Calculated properties

According to r2SCAN+rVV10, manganese replacing magnesium (next to 1 Ir and 8 Mg) in IrMg6 in Cmcm (1/36 substitution) has a DOS within ~0.4 eV of EF of 0.427 states/eV per atom, a spin polarization near the Fermi level of -1.12 %, a total magnetic moment per cell of 4.038 μ_B and a largest local magnetic moment (spin contribution) of 4.187 μ_B.

According to HSEsol, IrLa2O5 in I-4 has a DOS within ~0.4 eV of EF of 0.043 states/eV per atom, a spin polarization near the Fermi level of 39.82 % and a largest local magnetic moment (spin contribution) of 1.289 μ_B.

According to r2SCAN+rVV10, a neutral calcium-site vacancy (6-fold site) in CaNi2Pd in R-3m (periodic cell with 36 atoms) has a DOS within ~0.4 eV of EF of 0.724 states/eV per atom, a spin polarization near the Fermi level of -52.35 %, a total magnetic moment per cell of 10.33 μ_B and a largest local magnetic moment (spin contribution) of 0.667 μ_B.

According to DFT-r2SCAN, Li substituting for In in rock-salt InAs in Fm-3m (1 in 16) has a DOS within ~0.4 eV of EF of 0.521 states/eV per atom.

According to r2SCAN+D3(BJ), 6R-S2Ta in R3m has a DOS within ~0.4 eV of EF of 0.502 states/eV per atom.

At the DFT-r2SCAN level, HfNb2Ti3C6 in C2/m shows a DOS within ~0.4 eV of EF of 0.258 states/eV per atom.

According to DFT-PBEsol, carbon replacing nitrogen (site 3 of 6) in N6NbTi2Zr3 in P3m1 (16.7% C doping) has a DOS within ~0.4 eV of EF of 0.348 states/eV per atom.

According to DFT-r2SCAN, AlCo2Cu2Ta in Imm2 has a DOS within ~0.4 eV of EF of 0.680 states/eV per atom.

At the DFT-PBEsol level, a neutral aluminum self-interstitial in AgAlY in P31m (periodic cell with 54 atoms) shows a DOS within ~0.4 eV of EF of 0.551 states/eV per atom.

According to DFT (LDA), CuGaIrPd in F-43m has a DOS within ~0.4 eV of EF of 0.429 states/eV per atom.

At the HISS level, Au substituting for Ag in Ba3Ag2 in R-3 (1 in 12) shows a DOS within ~0.4 eV of EF of 0.842 states/eV per atom.

According to AM05, a neutral hafnium-site vacancy in HfS2Sn in R-3m (periodic cell with 36 atoms) has a DOS within ~0.4 eV of EF of 0.334 states/eV per atom.